Simulation summary

compound & symmetry & method & result \\
\hline
CaAu5Ga2 & Immm & r2SCAN meta-GGA & Fermi-level density of states g(E$_F$) in the presence of SOC 0.36 per eV per atom \\
HfMnRuIr & #216 & r2SCAN meta-GGA & Fermi-level density of states g(E$_F$) in the presence of SOC 0.90 per eV per atom; cohesive energy E$_c$ including the spin-orbit interaction 6.08 eV per atom \\
Ti$_3$CrPt$_{12}$ & #123 & r2SCAN meta-GGA & Fermi-level density of states g(E$_F$) in the presence of SOC 0.53 per eV per atom; cohesive energy E$_c$ including the spin-orbit interaction 5.72 eV per atom \\
PuNiIr & #74 & r2SCAN meta-GGA & Fermi-level density of states g(E$_F$) in the presence of SOC 1.37 per eV per atom \\
Y$_6$IrCu$_2$ & #71 & r2SCAN meta-GGA & Fermi-level density of states g(E$_F$) in the presence of SOC 0.83 per eV per atom; cohesive energy E$_c$ including the spin-orbit interaction 4.61 eV per atom \\
YbRu$_2$Al$_{10}$ & #63 & r2SCAN meta-GGA & Fermi-level density of states g(E$_F$) in the presence of SOC 0.56 per eV per atom \\
Ta$_2$GaB & #194 & r2SCAN meta-GGA & Fermi-level density of states g(E$_F$) in the presence of SOC 0.22 per eV per atom \\
La$_2$Sn & #139 & r2SCAN meta-GGA & Fermi-level density of states g(E$_F$) in the presence of SOC 0.45 per eV per atom \\